a mean-field microkinetic model on rev-vdW-DF2 (worse than guessing on published processes) run on thermal TiAl ALD with the precursor Ti(C₆H₆)₂ followed by the co-reactant AlH(CH₃)₂ on aluminum-terminated γ-phase TiAl(110), doses: 10 Pa for 2 s then 100 Pa for 10 s, with 5 s purges (remark: this model missed its lab check; the model has no sink for the precursor's carbon, so any that stays limits growth; saturation is unsure, as dense layers rebuild the surface; no growth of TiAl, with solid TiC favoured; that may be false, as this functional puts deposition too far uphill; not yet steady; the lack of growth may be false, as a ligand can't leave in the model) finished: net Al GPC at 200 °C = 0.079 atoms/nm², net Ti GPC at 200 °C = 0.00 atoms/nm²
LDA on r²SCAN+rVV10 geometries run on unsupported (100) nanosheet comprising 2 cationic layers of orthorhombic Pca21-ZrO₂, bulk P along [001], H₂O surface density of 2 per 26 Å² on each of the two faces (remark: not checked against measurements; sensitive to the arrangement of H) finished: vacuum-level difference ΔE_vac between the two sides (absolute value) = 0.00 eV
rev-vdW-DF2 run on H₂O adsorbed at the bare (100) facet of TaC, non-dissociative adsorption, θ = 0.78 nm⁻² (remark: the same calculation in r2SCAN+rVV10 missed its lab check) finished: electronic adsorption energy ΔE_ads, exothermic negative = -0.73 eV
RPBE//r²SCAN+rVV10 run on SnF4(001), reaction Sn* + 4 F* + 3 Al(CH3)3(g) → Sn vacancy + SnF(CH3)3(g) + 3 AlF(CH3)2(g) at a top Sn atom (originally bonded to 6 F), 1.65 nm² cell (remark: r2SCAN+rVV10 missed its lab check on which materials etch) finished: total reaction energy per atom removed = -2.70 eV
optB88-vdW//rev-vdW-DF2 run on surface reaction CH₂CH(C)O* + O* ⟶ CHCH(C)O* + OH* on the Rh(211) slab (remark: not checked against measurements) finished: reaction energy relative to isolated adsorbed species, without coadsorbate interactions = 0.14 eV
HSE06 + Boltzmann transport with a constant mean free path run on intermetallic Y₂Cu₂In in P4/mbm, no. 127, structure optimized with r2SCAN (remark: not checked against measurements) finished: transverse orbital magnetoresistance Δρ/ρ at Bλ = 100 T nm (averaged over three axes) = 3.1 %, transverse orbital magnetoresistance Δρ/ρ at Bλ = 1000 T nm (averaged over three axes) = 45 %, orbital Δρ_∥/ρ_0 averaged over three axes at Bℓ = 100 T·nm = 1.2 %, orbital Δρ_∥/ρ_0 averaged over three axes at Bℓ = 1000 T·nm = 16 %
a mean-field microkinetic model on optB88-vdW//rev-vdW-DF2 (worse than guessing on published processes) run on plasma-free ALD of iridium on (111)-oriented iridium using ethylcyclopentadienyl iridium dicarbonyl and then O₂, doses: 10 Pa for 2 s then 100 Pa for 10 s, with 5 s purges (remark: this model missed its lab check; the precursor already loosens a ligand as it lands; the model has no sink for the precursor's carbon, so any that stays limits growth; unlimited, CVD-like growth from an endless supply of gas, with solid C favoured) finished: net Ir GPC at 200 °C = 1.7 atoms/nm², net Ir GPC at 300 °C = 210 atoms/nm²
ωB97M-V/SMD//B3LYP-D4 run on H₃PO₄-mediated Si–N bond cleavage in the Si(NH₂)₂F-NHSiH₃ cluster model of SiN_x in water, 3 additional explicit water molecules, 1 M etchant, associative mechanism (remark: this method missed its lab check) finished: Gibbs free energy of association of the separated reactants into the reactant complex at 25 °C = 9.8 kJ/mol, G(TS1) − G(separated reactants) for Si–O formation at 25 °C = 10.2 kJ/mol, relative Gibbs energy of intermediate 1 (adduct, 25 °C, separated reactants = 0) = -35.9 kJ/mol, G_rel of the 2nd TS (2 H transfers, T = 25 °C, zero at isolated reactants) = -15.8 kJ/mol, ΔG of the second intermediate vs. separated reactants (adduct, 25 °C) = -55.0 kJ/mol, G_rel of the 3rd TS (Si-O bond-forming step, T = 25 °C, zero at separated reactants) = -31.9 kJ/mol
r2SCAN run on aluminum in Fm3̄m, no. 225, H–vacancy complex, H coordinated by 3 Al finished: H LVM energy (lowest of 3 modes, fixed host) = 99 meV, ħω_2 of H in the frozen host (ω_1 ≤ ω_2 ≤ ω_3) = 118 meV, highest vibrational mode energy ħω of H (host atoms fixed) = 118 meV
r2SCAN run on Mg on Al's site in a stack of amorphous Al2O3 between Mo(110) electrodes, 2.9 Å from the electrode's outer plane at interface 1, at a site bonded to 4 O, 8.9×10¹³ per cm² (remark: one site in one model; includes another atom's leaving its site; includes a wider rearrangement of the stack; another form of the defect shifts it differently; only its sign was checked against measurements) finished: ΔΦ_e, positive for increasing effective work function = -0.17 eV
harmonic transition-state theory on rev-vdW-DF2 run on reaction Mo(CH2CHCH2)Cp(CO)2* + O* → Mo(cyclo[CCHCHCHCH])(CH2CHCH2)(CO)2* + OH* on Mo(111) (remark: this method missed its lab check on barriers) finished: log10 of the backward rate constant in site⁻¹ s⁻¹ at 300 °C and unit coverages = 5.5
HSE06 run on cubic indium sesquioxide, O self-interstitial, spin-polarized, total moment 0 μB at charge state +2 and 1 μB at charge state +1, not the lowest-energy structure but a metastable one at charge state +2 finished: ε(+/2+) − E_v = 0.62 eV, E_c − ε(+/2+) = 1.99 eV
r²SCAN+rVV10 run on rocksalt MgO with 1 Mg replaced by Be in a supercell of 16 formula units, (001)-oriented film under +1% biaxial strain, space group Cm (remark: not checked against measurements) finished: calculated electronic band gap = 5.45 eV
r2SCAN run on P21/c monoclinic phase of HfO₂ with Al dopants on 6.25% of cation sites and Ta co-dopants on 6.25%, ε_xx = ε_yy = -2% referred to the polar phase's (001) plane, this phase's own lowest-energy orientation, one SQS realization, Hf₂₈Al₂Ta₂O₆₄ (remark: not checked against measurements) finished: calculated electronic band gap (counting any defect levels) = 4.15 eV
LDA run on polar orthorhombic (Pca21) HfO2 with Mg on 3.12% of the cation sites and compensating vacancies on 1.56% of the O sites, (111) film at +1% biaxial strain, one quasi-random Hf31MgO63 cell (remark: not checked against measurements) finished: one third of the trace of the static dielectric tensor at fixed strain = 21.8, static dielectric constant normal to the film at fixed strain = 21.4, orientationally averaged ε_∞ = 5.07, ε_aa(0) at fixed strain, a being the long axis = 19.3, static relative permittivity ε_r along the b axis at constant strain = 23.9, clamped static relative permittivity along the polar axis c = 22.2
PBEsol run on intermetallic LaCu₂Sn₂ in P4/nmm, no. 129, structure optimized with r2SCAN finished: mean Fermi velocity v_F = 6.47 ×10⁵ m/s
transition-state theory on r²SCAN+rVV10 run on a-HfO₂ (6.7 OH/nm²) after dissociative adsorption of MoOCl₄ into MoOCl₃* and Cl*, reaction MoOCl3* + H2 → MoHOCl2* + HCl, in-plane cell area 1.19 nm², pressure of the gas 10 Pa (remark: not checked against measurements; a lower path may exist; one patch of a glass that a learned potential made; other bonds change too; the precursor's own reaction is doubtful; the reference surface relaxed to a lower form) finished: log₁₀ of the net reaction rate per surface site (s⁻¹) at 150 °C, side reactions ignored = -12.0, log₁₀ of the net reaction rate per surface site (s⁻¹) at 250 °C, side reactions ignored = -9.3, log₁₀ of the net reaction rate per surface site (s⁻¹) at 350 °C, side reactions ignored = -7.4, log₁₀ of the net reaction rate per surface site (s⁻¹) at 450 °C, side reactions ignored = -6.0
ωB97X-D3(BJ) run on gaseous MoF3⁻, quintet, anion of: molybdenum trifluoride (remark: a ground state's spin is unsure) finished: harmonic vibrational frequency of mode 1 of 6 (ascending order) = 87 1/cm, harmonic vibrational frequency of mode 2 of 6 (ascending order) = 130 1/cm, harmonic vibrational frequency of mode 3 of 6 (ascending order) = 212 1/cm, harmonic vibrational frequency of mode 4 of 6 (ascending order) = 482 1/cm, harmonic vibrational frequency of mode 5 of 6 (ascending order) = 486 1/cm, harmonic vibrational frequency of mode 6 of 6 (ascending order) = 552 1/cm
PBE0-D3(BJ)//ωB97X-D3(BJ) run on gas-phase DEA reaction MoCl(NH₂) + e⁻ → Mo(NH₂) + Cl⁻ (remark: not checked against measurements; a structure keeps a stray imaginary mode) finished: 0 K thermochemical limit for the reaction = 0.90 eV
PBEsol run on silicon nitride in P6₃/m, no. 176, isostructural with β-Si₃N₄, under isotropic in-plane tensile strain parallel to (0001), unconstrained in the perpendicular direction finished: average in-plane true stress at 12% biaxial strain = 42.8 GPa, average in-plane true stress at 13.1% biaxial strain = 43.1 GPa, average in-plane true stress at 14% biaxial strain = 43.0 GPa, average in-plane true stress at 15% biaxial strain = 41.3 GPa, average in-plane true stress at 16% biaxial strain = 34.9 GPa
PBEsol ΔSCF on r²SCAN+rVV10 geometries run on clean amorphous InGaZnO₄ surface, surface Ga atom (bonded to 3 O, and to C of the adsorbate; 0.8 Å below the adsorbate-free surface's top heavy atom) beside the adsorbed product of the step AlMe2* → AlMe* + Me* (earlier: AlMe3 monomer dissociates at its bond to Me), adsorbed at a surface density of 0.86 × 10¹⁴ per cm² (remark: its lab check passed, but had no case like this; one small patch, and a learned potential made the glass; its calibration, in a metal, may not carry over; the product may have lower forms) finished: E_B(Ga 2p3/2) (adsorbate-free surface E_vac = 0, calibrated to one experimental line) = 1122.91 eV
transition-state theory on ωB97M-V//r²SCAN+rVV10 run on a-TiO₂ with a surface OH coverage of 4.1 per nm², HfCl4 adsorbed on a full inhibitor layer of pyridine (bound by pyridine + H* → C5H6N*; 1.4 per nm²), supercell area of 1.46 nm² (remark: not checked against measurements; one patch of a glass that a learned potential made; the reference layer relaxed to a lower form; with estimated vibrations) finished: Arrhenius activation energy for molecular desorption (250 °C) = 1.84 eV, lg(k_des/s⁻¹), molecular desorption, T = 150 °C = -4.1, lg(k_des/s⁻¹), molecular desorption, T = 250 °C = 0.1, lg(k_des/s⁻¹), molecular desorption, T = 350 °C = 2.9
r²SCAN+rVV10//rev-vdW-DF2 run on CH₃NH₂(a) → CH₃NH(a) + H(a) on NiAl(110)-Al/Ni (remark: the same calculation in rev-vdW-DF2 missed its lab check) finished: barrier height from the adsorbed reactant to the transition state = 1.17 eV, transition-state energy relative to the gas-phase reactant = -0.02 eV
r2SCAN run on 4H-silicon carbide in P6₃mc, no. 186, F interstitial defect paired with Cl substituting for C, 4H phase, q = +2, C lattice site with 4 C–Si distances of 1.89 Å finished: Bader atomic charge at a single C site (distance to defect centre: 3.1 Å) = -2.70 e, avg. Bader charge (2 C sites, 3.2 Å from defect center) = -2.72 e, avg. Bader charge (3 C sites, 3.7 Å from defect center) = -2.72 e, Bader atomic charge at a single Si site (distance to defect centre: 3.8 Å) = 2.73 e
HSE06 on r²SCAN geometries run on a-Ga₂O₃, Ga atom (neighbours O at 1.87, 1.87, 1.88 and 1.91 Å; nearest metal Ga at 2.91 Å; 5.19 Å from the defect) at interstitial H (charge 0; as a hydroxyl; nearest metals Ga at 2.2 Å, Ga at 2.6 Å, Ga at 2.7 Å, Ga at 2.7 Å and Ga at 2.7 Å) (remark: a learned potential made the glass; this form is never the stable one in HSE06) finished: s-projected atomic spin population (PAW sphere) = 0.002 electrons, n_p↑ − n_p↓ within the atomic PAW sphere = 0.001 electrons, l = 2 spin population in the atom's PAW augmentation sphere = 0.001 electrons
RPBE//r²SCAN+rVV10 run on restructured a-SiO₂ with F after adsorption of 5.5 HF molecules per nm², removal of one surface atom as SiF4(g), cell area 1.45 nm² (remark: not checked against measurements; a rebuilt layer, which a real surface needn't reach; an upper bound; one patch of a glass that a learned potential made) finished: removal energy at the easiest site found, with any ligands taken from the surface = 0.20 eV
r²SCAN+rVV10 run on tBuNH2 adsorbed on Ru(0001), with a full layer of H in fcc hollows, non-dissociative adsorption, θ = 0.99 nm⁻² (remark: not checked against measurements) finished: electronic adsorption energy ΔE_ads, exothermic negative = -0.59 eV
HSE06-D3(BJ)//r²SCAN+rVV10 run on otherwise clean Si(001)-2×1 with rebonded SB steps, reaction H* + H* → H2(g) (recombinative desorption) at the two atoms of the upper terrace's last dimer (Si-H and Si-H), 4.73 nm² cell (remark: not checked against measurements; the steps were kept buckled, though a level form with spins is lower in some methods) finished: pre-desorption reaction energy (to adsorbed products) = 1.92 eV
r2SCAN run on ZrO₂:(Y,F) in the polar Pca2₁ phase, 3.12% cation-site Y and 1.56% anion-site F, cell and ions relaxed to zero stress, single Zr₃₁YO₆₃F SQS cell (remark: not checked against measurements) finished: bulk modulus K (VRH) = 203 GPa, VRH shear modulus = 104 GPa
r2SCAN run on carbon in Fd3̄m, no. 227, under [210] uniaxial tensile stress (remark: past the first instability in r2SCAN) finished: [001] lateral strain at a longitudinal tensile strain of 20% = -1.4 %, [001] lateral strain at a longitudinal tensile strain of 22.5% = -1.5 %, [001] lateral strain at a longitudinal tensile strain of 25% = -1.7 %, [001] lateral strain at a longitudinal tensile strain of 27.5% = -1.8 %, [001] lateral strain at a longitudinal tensile strain of 30% = -2.0 %
rev-vdW-DF2 run on CH₃CCH₃(a) → CH₃CCH₂(a) + H(a) on NiSi(111)-Ni/Si finished: TS C···H distance (bond cleavage) = 1.52 Å, abs(ν_imag) at the TS, rigid slab = 865 1/cm, transition-state net Bader charge of the adsorbate = -0.92 e, ΔE_ZPE‡ for the forward reaction = -0.17 eV
harmonic transition-state theory on RPBE//rev-vdW-DF2 run on reaction CH* → C* + H* on Mo/N-terminated β-Mo2N(001) finished: log10 of the forward rate coefficient in s⁻¹ at 200 °C = 7.4, log10 of the forward rate coefficient in s⁻¹ at 300 °C = 8.4, log10 of the forward rate coefficient in s⁻¹ at 400 °C = 9.1, log10 of the backward rate constant in site⁻¹ s⁻¹ at 300 °C and unit coverages = 6.6